First-principles data

| Formula | Case | Functional | Remark | Result |
|---|---|---|---|---|
| gaseous PbH4 | name: lead tetrahydride | ωB97M-V//ωB97X-D3(BJ) | - | hydrogen 1s content of the orbital vacated by vertical electron removal 59 %; lead 6p content of the orbital vacated by vertical electron removal 37 %; root-mean-square (RMS) radius of the orbital from which the electron is removed in vertical ionization 1.7 angstrom |
| gaseous AlHF2 | name: difluorohydridoaluminium | ωB97M-V//ωB97X-D3(BJ) | - | hydrogen 1s content of the orbital vacated by vertical electron removal 52 %; fluorine 2p content of the orbital vacated by vertical electron removal 29 %; aluminum 3s content of the orbital vacated by vertical electron removal 10 %; aluminum 3p content of the orbital vacated by vertical electron removal 6 %; root-mean-square (RMS) radius of the orbital from which the electron is removed in vertical ionization 1.5 angstrom |
| gaseous TiHF3 | name: trifluorohydridotitanium | ωB97M-V//ωB97X-D3(BJ) | - | hydrogen 1s content of the orbital vacated by vertical electron removal 58 %; titanium 3d content of the orbital vacated by vertical electron removal 26 %; titanium 4s content of the orbital vacated by vertical electron removal 10 %; root-mean-square (RMS) radius of the orbital from which the electron is removed in vertical ionization 1.1 angstrom |
| gaseous BH3(thf) | name: trihydrido(tetrahydrofuran)boron | ωB97M-V//ωB97X-D3(BJ) | - | hydrogen 1s content of the orbital vacated by vertical electron removal 48 %; boron 2p content of the orbital vacated by vertical electron removal 28 %; oxygen 2p content of the orbital vacated by vertical electron removal 18 %; residual weight of the vertically ionized orbital after projecting out the occupied free-atom shells 5 %; root-mean-square (RMS) radius of the orbital from which the electron is removed in vertical ionization 1.6 angstrom |
| gaseous CaH2 | name: calcium dihydride | ωB97M-V//ωB97X-D3(BJ) | - | hydrogen 1s content of the orbital vacated by vertical electron removal 93 %; residual weight of the vertically ionized orbital after projecting out the occupied free-atom shells 6 %; root-mean-square (RMS) radius of the orbital from which the electron is removed in vertical ionization 2.3 angstrom |
| gaseous AlH3(py) | name: trihydrido(pyridine)aluminium | ωB97M-V//ωB97X-D3(BJ) | - | hydrogen 1s content of the orbital vacated by vertical electron removal 68 %; aluminum 3p content of the orbital vacated by vertical electron removal 24 %; root-mean-square (RMS) radius of the orbital from which the electron is removed in vertical ionization 1.9 angstrom |
| gaseous CoH2 | name: cobalt dihydride | ωB97M-V//ωB97X-D3(BJ) | lacks the spin-orbit correction | hydrogen 1s content of the orbital vacated by vertical electron removal 96 %; root-mean-square (RMS) radius of the orbital from which the electron is removed in vertical ionization 1.8 angstrom |
| gaseous [CuH]2 | name: copper monohydride dimer | ωB97M-V//ωB97X-D3(BJ) | - | hydrogen 1s content of the orbital vacated by vertical electron removal 36 %; copper 3d content of the orbital vacated by vertical electron removal 36 %; copper 4s content of the orbital vacated by vertical electron removal 26 %; root-mean-square (RMS) radius of the orbital from which the electron is removed in vertical ionization 1.5 angstrom |
| gaseous ZrHCl3 | name: trichlorohydridozirconium | ωB97M-V//ωB97X-D3(BJ) | - | hydrogen 1s content of the orbital vacated by vertical electron removal 59 %; zirconium 4d content of the orbital vacated by vertical electron removal 24 %; zirconium 5s content of the orbital vacated by vertical electron removal 8 %; root-mean-square (RMS) radius of the orbital from which the electron is removed in vertical ionization 1.3 angstrom |
| gaseous AlH3 | name: aluminium trihydride | ωB97M-V//ωB97X-D3(BJ) | - | hydrogen 1s content of the orbital vacated by vertical electron removal 71 %; aluminum 3p content of the orbital vacated by vertical electron removal 25 %; residual weight of the vertically ionized orbital after projecting out the occupied free-atom shells 4 %; root-mean-square (RMS) radius of the orbital from which the electron is removed in vertical ionization 1.6 angstrom |
| gaseous BH3(PH3) | name: trihydrido(phosphine)boron | ωB97M-V//ωB97X-D3(BJ) | - | hydrogen 1s content of the orbital vacated by vertical electron removal 53 %; boron 2p content of the orbital vacated by vertical electron removal 36 %; phosphorus 3p content of the orbital vacated by vertical electron removal 4 %; residual weight of the vertically ionized orbital after projecting out the occupied free-atom shells 6 %; root-mean-square (RMS) radius of the orbital from which the electron is removed in vertical ionization 1.5 angstrom |
| gaseous GaH3(thf) | name: trihydrido(tetrahydrofuran)gallium | ωB97M-V//ωB97X-D3(BJ) | - | hydrogen 1s content of the orbital vacated by vertical electron removal 66 %; gallium 4p content of the orbital vacated by vertical electron removal 26 %; root-mean-square (RMS) radius of the orbital from which the electron is removed in vertical ionization 1.7 angstrom |